DFT results

## tetragonal NbSiY(100) surface in P4/nmm, tetragonal, 9.9 Å film
DFT (PBEsol) results
density of states within about 0.2 eV of the Fermi level: 1.106 states/eV per atom